First-principles data

r²SCAN run on AuCu3-type GdSn3, (111) face finished: work function = 3.91 eV
HSE06 run on rhombohedral Ca1 N2 Zr1 (space group R-3m, rhombohedral) finished: calculated least direct gap = 2.13 eV, calculated band gap with spin-orbit coupling = 1.38 eV